{"compound": "Ti-Fe-Au compound TiFe4Au", "space_group": "F-43m, no. 216", "system": "Mn replacing Ti, 1 in 4", "method": "GGA-PBEsol", "remark": "doubtful", "D(E) averaged from about 0.4 eV below to about 0.4 eV above E_F [states/eV per atom]": 1.048, "degree of spin polarisation around E_F [%]": -14.67, "total magnetic moment per cell [Bohr magnetons]": 29.77, "maximum spin magnetic moment on a single atom [Bohr magnetons]": 2.885}
{"compound": "GeSi7C2", "space_group": "R3m", "method": "r²SCAN", "D(E) averaged from about 0.4 eV below to about 0.4 eV above E_F [states/eV per atom]": 0.074}